N₂₁Pb₂Ti₁₂W₆ (P-3, trigonal), (0001) surface plane
functional: DFT (r2SCAN)
surface energy γ: 0.04 J m-2

BaIrTe₃ (Pnma, orthorhombic), (104) surface plane
functional: DFT (r2SCAN)
surface energy γ: 0.48 J m-2

Pt₂ReTa₄ (I4/mmm, tetragonal), (001) surface plane
functional: DFT (r2SCAN)
surface energy γ: 2.13 J m-2

Ru₇W (P-6m2, hexagonal), (0001) surface plane
functional: DFT (r2SCAN)
surface energy γ: 2.78 J m-2